Computed values

When Si3Ge (P-4m2) with Sb on 2.08% of the Si sites (7.5×10²⁰ cm⁻³) (ordered alloy, periodic array of neutral dopants, site beside 2 Si and 2 Ge, at the undoped r2SCAN lattice, site symmetry mm2) is calculated with r2SCAN meta-GGA (remark: not checked against measurements; another form is close in energy, and other methods may prefer it), the mean nearest-neighbor distance of Sb is 2.588 Å, the shortest nearest-neighbor distance of Sb is 2.567 Å, the longest nearest-neighbor distance of Sb is 2.608 Å, the displacement of Sb from the lattice site is 0.01 Å and the mean nearest-neighbor distance of the replaced atom in the undoped host is 2.379 Å.
When adsorbed N2 on the clean (001) surface of C54-TiSi2 (molecular adsorption, coverage 0.64 nm⁻²) is calculated with rev-vdW-DF2 (remark: not checked against measurements; may include a relaxation of the slab itself; the thin slab distorts; the surface is metastable, as it has a lower form; a bond of the surface opens), the adsorption energy (negative if bound) is -0.98 eV.
When an O atom (bonded to 1 In, 1 Ga and 1 Zn; to 1 In, 1 Ga and 2 Zn without the defect; 2.65 Å from the defect) at interstitial H (charge -1; as H on metal; nearest metals Zn at 1.6 Å, Ga at 2.4 Å, Ga at 2.6 Å, Zn at 3.3 Å and Zn at 3.4 Å) in a-InGaZnO4 obtained at a quenching rate of 270 K ps⁻¹ is calculated with LAK on r²SCAN geometries (remark: such values missed their lab check; a learned potential made the glass; usually not the lowest form at this charge; includes a lasting rearrangement of the glass), the quadrupole coupling C_Q of ¹⁷O is 4.82 MHz.
We ran HSE06-D3(BJ)//r²SCAN+rVV10 with a CCSD(T) cluster correction on the etch step (*Si)GeH3 + HF(g) + H2O(g) → *SiH + GeH3F(g) + H2O(g) (HF breaking the last Ge-Si back bond, with H2O as the proton's relay) on hydrogen-terminated silicon (111) with one Si-H bond per top-layer atom (A_cell = 1.15 nm²) (remark: r2SCAN+rVV10 missed its lab check on barriers; the saddle covers only part of the step) and found that its activation barrier (from the adsorbed state) is 2.19 eV, its transition-state energy (relative to the separated reactants) is 1.60 eV and its reverse barrier (from the adsorbed products) is 2.01 eV.
When the gas-phase reaction CH2CCHC(CH2)OH → CH2CCHCCH + H2O is calculated with ωB97M(2)//PBE0-D3(BJ) (remark: the same calculation in ωB97M-V missed its lab check on main-group barriers), the activation enthalpy at 298 K (one step) is 294.6 kJ/mol.
When the elementary step CH3C(CH3)NH* → CH3C(CH3)N* + H* at the N/Ti-terminated (100) surface of TiN is calculated with r²SCAN+rVV10//rev-vdW-DF2 (remark: not checked against measurements), the reaction energy (each species adsorbed separately) is 0.53 eV.
We ran DFT (PBEsol) on wurtzite GaN with Nd on 16.7% of the cation sites (stress-free, one quasi-random Ga40Nd8N48 cell, single domain) (remark: the same calculation in r2SCAN+rVV10 missed its lab check) and found that its piezoelectric constant d33 is 6.4 pm/V, its piezoelectric constant d31 is -3.2 pm/V, its piezoelectric constant d15 is -5.8 pm/V and its piezoelectric constant d33,f of a clamped film (along c) is 3.94 pm/V.
When the bcc Ta(110) / fcc Cu(111) junction (listed from the bottom up, matched at 10:14 surface cells, strained by up to 1.6%, each crystal's close-packed rows turned from the last one's by 9°) is calculated with r2SCAN meta-GGA (remark: an idealized interface), the interlayer spacing (between the lower Ta and the upper Cu) is 2.32 Å and the shortest Ta-Cu distance (between the lower Ta and the upper Cu) is 2.53 Å.
We ran PBEsol at r²SCAN's lattice on interstitial O in monoclinic HfO2 in P21/c (charge +2, C1 symmetry, atom: the defect's O, with 2 O and 2 Hf as neighbours) and found that its single-atom (Einstein) wavenumber (stiffest axis, with all other atoms held) is 593 cm-1.
We ran r²SCAN on PBEsol geometries on He_i at the 1/2⟨110⟩ 60° dislocation in cubic Rh in Fm-3m (slip vector 1/2⟨110⟩ on (111), line sense along ⟨110⟩, one defect per 8.0 Å of dislocation length) (remark: this method missed its lab check in other metals) and found that its binding energy to the dislocation (positive if they attract) is 1.70 eV.
We ran r²SCAN+rVV10 on a surface Zr atom (bonded to 6 O, and to Si of the adsorbate; 0.9 Å below the adsorbate-free surface's top heavy atom) beside reacted Si2H6 (split into SiH3 (on O) and SiH3 (on Zr)) on clean monoclinic ZrO2(-111) surface (0.75 nm⁻² coverage) (remark: other products may be lower) and found that its shortest bond length Zr-O is 2.12 Å, its longest bond length Zr-O is 2.30 Å and its bond length Zr-Si (to the adsorbate) is 2.85 Å.
When a surface Ge atom (bonded to H, Si and Ge, and to O of the adsorbate; level with the adsorbate-free surface's top heavy atom) beside reacted O3 (split into O (on Si) and O2 (on Ge and Si)) on H:Si0.5Ge0.5(100)-(2×1) with both atoms of every dimer singly H-terminated (0.82 nm⁻² coverage) is calculated with r²SCAN ΔSCF on r²SCAN+rVV10 geometries (remark: one random arrangement of the alloy; a 3p hole stands in for the 3d one; other products may be lower), the core-level Ge 3d5/2 binding energy (from the vacuum level of the adsorbate-free surface, calibrated to one measured line) is 34.49 eV, the core-level Ge 3d5/2 binding-energy shift (relative to the substrate's own line) is 0.85 eV, the initial-state part of the Ge 3d5/2 shift (relative to the substrate's own line) is 0.39 eV and the final-state (screening) part of the Ge 3d5/2 shift (relative to the substrate's own line) is 0.46 eV.
We ran r²SCAN + T-matrix and Boltzmann transport on Mo on Ga's site in zinc-blende GaP in F-43m (charge -1, no free-carrier scattering, 1e20 defects/cm³) (remark: this method missed its lab check on dopants that give free carriers) and found that its lattice thermal conductivity at 300 K (with only the defect's mass change) is 81.6 W/(m K).
When the gas-phase reaction ReCp(CO)2(N2) → ReCp(CO)2 + N2 is calculated with PBE0-D3(BJ) (remark: not checked against measurements), the bond dissociation enthalpy at 298 K is 162.5 kJ/mol and the reaction entropy at 298 K and 1 bar is 148 J/(mol K).
When Cu replacing Ti in anatase TiO2 (charge +1, spin 2, about Cs symmetry, nucleus: Cu with 6 O at 1.94 to 2.04 Å, part of the defect and with the most spin) is calculated with r²SCAN on HSE06 geometries (remark: a lower, rearranged state exists), the net spin on the atom (in its Voronoi cell) is 1.024 electrons.
We ran optB88-vdW//rev-vdW-DF2 on cleavage of SiI2CH3* into CH3* and SiI2* on PtSi(011) terminated by Si (axis convention b < a < c) (remark: the same calculation in rev-vdW-DF2 missed its lab check) and found that its activation barrier from the adsorbed reactant is 1.40 eV.
We ran ωB97M-V//r²SCAN+rVV10 on the reaction AlH3* → Al vacancy + AlH3(g) at a top Al atom (originally bonded to 5 F) on amorphous form of AlF3 (1.39 nm² slab cell) (remark: not checked against measurements; a state may be metastable; one site of one small amorphous model) and found that its desorption energy of the etch product is 3.10 eV.
When t-phase HfO2 (P42/nmc) with 3.12% Sr (cation-site basis) and 1.56% compensating O vacancies (O-site basis) (no applied stress, one SQS realization with cell contents Hf31SrO63) is calculated with r²SCAN+rVV10 (remark: not checked against measurements; the tetragonal cell is distorted, and is tetragonal only on average; the atoms moved further after the cell was relaxed, which leaves some stress), the Hill bulk modulus is 206 GPa and the Hill shear modulus is 72 GPa.
We ran HSE06 hybrid DFT on host-network oxygen near the interface of a-InGaZnO4 covered by a-SiO2 (6.4 Å into the amorphous InGaZnO4 from interface 1, total charge +1, reaction: O-H → H on another O, sought towards the channel's middle) (remark: one path at one site in one model; the start is hardly a minimum; not checked against measurements) and found that its forward barrier is 0.02 eV and its reaction energy (final less initial state) is -0.28 eV.
We ran r2SCAN meta-GGA on Au replacing Ga in β-Ga2O3 (lowest formation energy configuration for each q) (remark: not checked against measurements) and found that its transition level above valence band (+2/+1) is 0.67 eV, its pressure coefficient of the transition level's height above the valence band (+2/+1) is 11 meV/GPa and its pressure coefficient of the transition level's depth below the conduction band (+2/+1) is 34 meV/GPa.
We ran harmonic transition-state theory on rev-vdW-DF2 on *CH3C(C)CH3 → *CH3C(C)CH2 + *H over Ir(111) (remark: this method missed its lab check on barriers) and found that its log10 of the forward rate constant in s⁻¹ (200 °C) is 5.8, its log10 of the forward rate constant in s⁻¹ (300 °C) is 7.0, its log10 of the forward rate constant in s⁻¹ (400 °C) is 7.9 and its log10 of the backward rate constant in s⁻¹ (300 °C, per site at unit coverages) is 6.3.
When an ordered monolayer of the amine C8H19N (R-NH2 → RNH2*, R = octyl) on clean tungsten (110) surface is calculated with BEEF-vdW on rev-vdW-DF2 geometries (remark: not checked against measurements; a small difference, which magnifies errors), the reaction energy per added molecule (on going from 3.54 to 4.04 per nm², negative if favourable) is -0.4 eV and the reaction energy per added molecule (on going from 4.04 to 4.72 per nm², negative if favourable) is -1.8 eV.
When an In atom (bonded to 4 O; 3.43 Å from the defect) at an O vacancy (charge 0; the missing O was bonded to 4 Zn; nearest metals Zn at 1.7 Å, Zn at 1.8 Å, Zn at 2.0 Å, Zn at 2.1 Å and Zn at 2.8 Å) in amorphous In-Ga-Zn oxide (In:Ga:Zn = 1:1:4) is calculated with LAK on r²SCAN geometries (remark: such values missed their lab check, which had only other elements; a learned potential made the glass), the quadrupole coupling C_Q of ¹¹⁵In is -169 MHz.
We ran r2SCAN meta-GGA on vacant O site near the boundary between non-crystalline HfO2 and non-crystalline InGaZnO4 (1.0 Å into the amorphous InGaZnO4 from interface 1, total charge +1, reaction: H in the O vacancy → the vacancy + H on a nearby anion) (remark: one path at one site in one model; may include a change elsewhere in the stack; the products have a lower arrangement; not checked against measurements) and found that its reverse barrier is 0.83 eV and its reaction energy (final less initial state) is -0.20 eV.